Simulation summary

Calculations on the gas-phase protolysis Ru(CH2CHCH2)2(cod) + HI → Ru(CH2CHCH2)(cod)I + CH3CHCH2 (cod: 1,5-cyclooctadiene) with ωB97M-V//ωB97X-D3(BJ) (remark: this method missed its lab check on transition metals' reaction enthalpies) yield a heat of reaction ΔH at 298 K of -32.4 kJ mol⁻¹, a reaction Gibbs free energy (T = 100 °C, p = 1 bar) of -56.5 kJ mol⁻¹, a reaction Gibbs free energy (T = 200 °C, p = 1 bar) of -62.1 kJ mol⁻¹, a reaction Gibbs free energy (T = 300 °C, p = 1 bar) of -67.5 kJ mol⁻¹ and a reaction Gibbs free energy (T = 400 °C, p = 1 bar) of -72.5 kJ mol⁻¹.
Calculations on an O atom (bonded to 1 O at 1.46 Å and 3 Hf at 2.09 to 2.29 Å; 1.5 Å from the defect's centre; 2.4 Å into the amorphous HfO2 from the interface) at an O dangling bond (backed by three Hf) (charge +1; 1.5 Å into the amorphous HfO2 from the interface) in a stack of non-crystalline HfO2 on top of a single MoS2 monolayer with PBEsol ΔSCF on HSE06+D3(BJ) geometries (remark: atoms' shifts narrowly missed their lab check; one small model of the interface; the defect has rebonded away from its first site) yield an O 1s core-level shift (CLS) referenced to the same atom in the defect-free cell of 3.07 eV, an initial-state contribution to the O 1s core-level shift relative to the same atom without the defect of 3.22 eV and a final-state (screening) contribution to the O 1s binding energy shift relative to the same atom in the defect-free structure of -0.15 eV.